| crystal | space group | method | result |
|---|---|---|---|
| Pt$_4$ZnInSi | No. 123 | r2SCAN meta-GGA | density 14.94 g/cm³; E$_{compound}$ − E$_{competing}$ phases 80 meV/atom; cohesive energy 5.07 eV per atom; total DOS at the Fermi energy 0.23 per eV per atom |
| Zr3Ir2PtAl3 | P-62m | DFT (PBEsol) | density 10.05 g/cm³; total DOS at the Fermi energy 0.46 per eV per atom |
| ZnAl$_2$ | No. 164 | r2SCAN meta-GGA | density 4.26 g/cm³; E$_{compound}$ − E$_{competing}$ phases 26 meV/atom; cohesive energy 2.86 eV per atom; total DOS at the Fermi energy 0.33 per eV per atom |
| Sr$_2$RhIr$_4$B$_4$ | No. 69 | r2SCAN meta-GGA | density 11.37 g/cm³; E$_{compound}$ − E$_{competing}$ phases 22 meV/atom; cohesive energy 6.28 eV per atom; total DOS at the Fermi energy 0.39 per eV per atom |